{"formula": "bcc Mo Σ13 (431)[-111] symmetric tilt grain boundary containing Ru", "case": "area per solute atom of 1.01 nm²", "xc": "RPBE", "remark": "the same calculation in r2SCAN missed its lab check", "lowest segregation energy, referenced to a substitutional site in bulk Mo (negative values favour segregation) [eV]": -0.81}
{"formula": "Re at the Mo/TiN coincidence phase boundary, (110) plane of Mo against the Ti-terminated (111) plane of TiN", "case": "Γ = 1/0.98 atoms/nm², 14:13 interface supercell, twisted by 0.8°, TiN lattice strained 0.2% and -2.7%", "xc": "RPBE", "remark": "not checked against measurements; an idealized interface, with no sites tried inside the TiN", "lowest segregation energy, referenced to a substitutional site in bulk Mo (negative values favour segregation) [eV]": -0.30}